| compound | symmetry | case | method | remark | result |
|---|---|---|---|---|---|
| Al₅P₃AsSb | R3m, rhombohedral | (11-20) face, 6.0 Å slab | HSE | - | ⟨dNN⟩ 2.390 angstrom; geometric slab thickness excluding atomic radii 4.993 angstrom; minimum nearest-neighbour distance 2.318 angstrom |
| SnSi₃C | Imm2, orthorhombic | (010) face, 3.8 Å slab | r²SCAN | - | ⟨dNN⟩ 2.204 angstrom; geometric slab thickness excluding atomic radii 3.764 angstrom; minimum nearest-neighbour distance 1.991 angstrom |
| SrTe | P6₃/mmc, hexagonal | (10-10) face, 8.0 Å slab | HSE | - | ⟨dNN⟩ 3.256 angstrom; geometric slab thickness excluding atomic radii 6.276 angstrom; minimum nearest-neighbour distance 3.230 angstrom |
| HfZrNb₂Si₂ | I4mm, tetragonal | (100) face, 7.6 Å slab | r²SCAN | - | ⟨dNN⟩ 2.697 angstrom; geometric slab thickness excluding atomic radii 6.079 angstrom; minimum nearest-neighbour distance 2.662 angstrom |
| Sr₆Rh₂Ag | P-31m, trigonal | (11-20) face, 7.4 Å slab | r²SCAN | - | ⟨dNN⟩ 2.880 angstrom; geometric slab thickness excluding atomic radii 6.058 angstrom; minimum nearest-neighbour distance 2.685 angstrom |
| Ag₅Cu₃ | R3m, rhombohedral | (11-20) face, 7.0 Å slab | r²SCAN | - | ⟨dNN⟩ 2.605 angstrom; geometric slab thickness excluding atomic radii 5.833 angstrom; minimum nearest-neighbour distance 2.388 angstrom |
| Ti4TaRu5 | P4/mmm | (110) surface, 4.3 Å film | r²SCAN | - | ⟨dNN⟩ 2.512 angstrom; geometric slab thickness excluding atomic radii 2.168 angstrom; minimum nearest-neighbour distance 2.488 angstrom |
| AlGeTe₃ | P-31m, trigonal | two-dimensional structure, 1L nanosheet | HSE06+D3 | - | ⟨dNN⟩ 2.587 angstrom; thickness t measured between outermost atomic centres 3.525 angstrom; unit-cell edge length a 6.904 angstrom |
| Ba₂MgBi₂ | Cmc2₁, orthorhombic | (110) face, 14.4 Å slab | HSE | - | ⟨dNN⟩ 3.118 angstrom; geometric slab thickness excluding atomic radii 14.02 angstrom; minimum nearest-neighbour distance 2.867 angstrom |
| Li₂Ba₂ThS₅ | C2/m, monoclinic | (100) face, 12.0 Å slab | HSE | - | ⟨dNN⟩ 2.558 angstrom; geometric slab thickness excluding atomic radii 9.480 angstrom; minimum nearest-neighbour distance 2.342 angstrom |
| BaPtGa | P4/nmm, tetragonal | (100) face, 9.3 Å slab | r²SCAN | - | ⟨dNN⟩ 2.794 angstrom; geometric slab thickness excluding atomic radii 7.229 angstrom; minimum nearest-neighbour distance 2.494 angstrom |
| La2CoMnO6 | R-3 | (11-20) surface, 5.5 Å film | r²SCAN | - | ⟨dNN⟩ 1.972 angstrom; geometric slab thickness excluding atomic radii 4.672 angstrom; minimum nearest-neighbour distance 1.804 angstrom |
| LiVF6 | C2/m | (010) surface, 10.8 Å film | HSE | - | ⟨dNN⟩ 1.780 angstrom; geometric slab thickness excluding atomic radii 10.78 angstrom; minimum nearest-neighbour distance 1.714 angstrom |
| Hf₃Si₂ | - | thin (101)-oriented layer, ≈8 Å thick, Hf → Ti substitution at the outermost Hf sites | GGA-PBEsol | - | ⟨dNN⟩ 2.583 angstrom; thickness t measured between outermost atomic centres 7.142 angstrom; nearest-neighbor distance between a substituted site and the rest of the film 2.496 angstrom |
| AuAl | P4/nmm, tetragonal | (001) face, 15.8 Å slab | r²SCAN | - | ⟨dNN⟩ 2.560 angstrom; geometric slab thickness excluding atomic radii 13.74 angstrom; minimum nearest-neighbour distance 2.482 angstrom |
| VIr₈ | - | thin (110)-oriented layer, ~11 Å thick ({100} of the parent cubic lattice), outermost Ir replaced by Rh | GGA-PBEsol | - | ⟨dNN⟩ 2.609 angstrom; thickness t measured between outermost atomic centres 9.282 angstrom; nearest-neighbor distance between a substituted site and the rest of the film 2.574 angstrom |
| Ir₃Ge | I4/mcm, tetragonal | (101) face, 8.8 Å slab | r²SCAN | - | ⟨dNN⟩ 2.496 angstrom; geometric slab thickness excluding atomic radii 7.114 angstrom; minimum nearest-neighbour distance 2.473 angstrom |
| MnZn2N3 | Cmc21 | (100) surface, 9.4 Å film | r²SCAN | not the ground state | ⟨dNN⟩ 1.822 angstrom; geometric slab thickness excluding atomic radii 7.648 angstrom; minimum nearest-neighbour distance 1.712 angstrom |
| La₂Sb | Pnma, orthorhombic | (010) face, 10.1 Å slab | r²SCAN | - | ⟨dNN⟩ 3.273 angstrom; geometric slab thickness excluding atomic radii 7.601 angstrom; minimum nearest-neighbour distance 3.247 angstrom |
| Cd₄MnS₄Se | I-4, tetragonal | (100) face, 9.2 Å slab | HSE | - | ⟨dNN⟩ 2.470 angstrom; geometric slab thickness excluding atomic radii 8.399 angstrom; minimum nearest-neighbour distance 2.393 angstrom |
| MgCd₂HgTe₄ | R3m, rhombohedral | (11-20) face, 4.6 Å slab | HSE | - | ⟨dNN⟩ 2.745 angstrom; geometric slab thickness excluding atomic radii 2.828 angstrom; minimum nearest-neighbour distance 2.717 angstrom |
| Pt₂Au₃Ag₂ | C2/m, monoclinic | (100) face, 9.5 Å slab | r²SCAN | - | ⟨dNN⟩ 2.740 angstrom; geometric slab thickness excluding atomic radii 8.335 angstrom; minimum nearest-neighbour distance 2.718 angstrom |
| CaY2Pd | P4/mmm | (110) surface, 5.0 Å film | r²SCAN | - | ⟨dNN⟩ 2.967 angstrom; geometric slab thickness excluding atomic radii 2.594 angstrom; minimum nearest-neighbour distance 2.749 angstrom |
| Ca₃PtGa₃Sn₂ | P-62m, hexagonal | (10-10) face, 18.7 Å slab | r²SCAN | - | ⟨dNN⟩ 2.827 angstrom; geometric slab thickness excluding atomic radii 17.52 angstrom; minimum nearest-neighbour distance 2.668 angstrom |